* InGaP2 (space group P3m1), -0.75% biaxial strain in the (0001) plane: PET-OMat-S (machine-learned potential) energy relative to the unstrained cell 1.333 meV/atom, mean in-plane stress, positive in tension -1.173 GPa
* C9H5N (space group P-1), +3% biaxial strain in the (010) plane: r2SCAN+D3(BJ) energy relative to the unstrained cell 2.265 meV/atom, mean in-plane stress, positive in tension 1.054 GPa
* TeSe (space group #1), uniaxial [100] strain of +0.5%: rev-vdW-DF2 (remark: doubtful: it relaxed to a cell whose proportions differ from the given one's by over 8%) energy relative to the unstrained cell 0.043 meV/atom, uniaxial stress, positive in tension 0.129 GPa
* ZrGeO4 (space group I41/a), +6.75% shear strain between [100] and [001]: GGA-PBEsol energy relative to the unstrained cell 11.10 meV/atom, shear stress 4.984 GPa
* CaInF6 (calcium indium fluoride) (space group #225), -1.5% (001) biaxial strain: GGA-PBEsol energy relative to the unstrained cell 4.113 meV/atom, mean in-plane stress, positive in tension -2.227 GPa
* BaSrRhGe (barium strontium rhodium germanide) (space group #160), -2% (0001) biaxial strain: PET-OMat-S (machine-learned potential) energy relative to the unstrained cell 6.257 meV/atom, mean in-plane stress, positive in tension -1.423 GPa
* Ni3AgSb2Bi (space group #8), uniaxial [001] strain of +0.75%: PET-MAD-S 1.6 (machine-learned potential) energy relative to the unstrained cell 0.291 meV/atom, uniaxial stress, positive in tension 0.690 GPa
* Ag, -1.5% (111) biaxial strain: GGA-PBEsol (remark: doubtful: the k-mesh, or the interpolation on it, may be too coarse) energy relative to the unstrained cell 5.009 meV/atom, mean in-plane stress, positive in tension -3.575 GPa
* Ruddlesden-Popper ZrBa2O4, uniaxial [001] strain of +1%: LDA energy relative to the unstrained cell 0.866 meV/atom, uniaxial stress, positive in tension 1.796 GPa
* Ga5InAsSb5 (space group #156), uniaxial [0001] strain of +2.4%: r²SCAN energy relative to the unstrained cell 5.174 meV/atom, uniaxial stress, positive in tension 2.417 GPa
* GaInPSb (space group #160), uniaxial [11-20] strain of -3%: SevenNet-l3i5+D3(BJ) (machine-learned potential) energy relative to the unstrained cell 3.878 meV/atom, uniaxial stress, positive in tension -1.508 GPa
* vacancy-ordered double perovskite Rb2PtCl6 (space group Fm-3m), +0.5% biaxial strain in the (001) plane: GGA-PBEsol energy relative to the unstrained cell 0.094 meV/atom, mean in-plane stress, positive in tension 0.110 GPa
* ε-Bi2O3 (space group #56), -3.6% (001) biaxial strain: CHGNet 0.3.0 (machine-learned potential) (remark: doubtful: it relaxed to a cell whose proportions differ from the given one's by over 8%) energy relative to the unstrained cell 10.10 meV/atom, mean in-plane stress, positive in tension -2.297 GPa
* TaNbB3 (space group Amm2), +0.5% uniaxial strain along [010]: MACE-MPA-0 (machine-learned potential) energy relative to the unstrained cell 0.245 meV/atom, uniaxial stress, positive in tension 1.549 GPa
* Ba2SrIn2As4 (barium strontium indium arsenide) (space group #12), under biaxial strain of +2.4% in the (001) plane, other dimensions fixed: PET-OMat-S (machine-learned potential) energy relative to the unstrained cell 8.772 meV/atom, mean in-plane stress, positive in tension 1.768 GPa
* Al2Ga4As3Sb3 (space group #156), +3% (0001) biaxial strain: GGA-PBEsol energy relative to the unstrained cell 16.99 meV/atom, mean in-plane stress, positive in tension 3.384 GPa
* intermetallic TaMo2W3Al2 (space group #5), under biaxial strain of -1.5% in the (001) plane, other dimensions fixed: EAM (force field) energy relative to the unstrained cell 14.06 meV/atom, mean in-plane stress, positive in tension -9.131 GPa
* NbO (niobium oxide) (space group #221), uniaxial [111] strain of -0.75%: PET-OMAD-S (machine-learned potential) energy relative to the unstrained cell 0.554 meV/atom, uniaxial stress, positive in tension -1.847 GPa
* C6H2Ga2Cl2O4 (space group #2), under uniaxial strain of +1.6% in the [100] direction, other dimensions fixed: r2SCAN+D3(BJ) energy relative to the unstrained cell 0.407 meV/atom, uniaxial stress, positive in tension 0.631 GPa
* XeC2O4F2 (space group #12), under biaxial strain of -4.5% in the (100) plane, other dimensions fixed: rVV10 energy relative to the unstrained cell 7.226 meV/atom, mean in-plane stress, positive in tension -1.800 GPa
* CdHg3S4 (cadmium mercury sulfide) (space group #215), +3% (110) biaxial strain: MACE-MPA-0+D3(BJ) (machine-learned potential) energy relative to the unstrained cell 11.31 meV/atom, mean in-plane stress, positive in tension 2.352 GPa
* Al4In2PSb5 (space group #8), under biaxial strain of -3.6% in the (001) plane, other dimensions fixed: GGA-PBEsol (remark: doubtful: two programs disagree under PBEsol) energy relative to the unstrained cell 33.48 meV/atom
* Hf2CN4 (space group #164), +1% (0001) biaxial strain: PET-OMat-S+D3(BJ) (machine-learned potential) energy relative to the unstrained cell 2.582 meV/atom, mean in-plane stress, positive in tension 3.322 GPa
* K2LaNb5O15 (potassium lanthanum niobium oxide) (space group #127), -2.4% (001) biaxial strain: r²SCAN energy relative to the unstrained cell 18.11 meV/atom, mean in-plane stress, positive in tension -9.223 GPa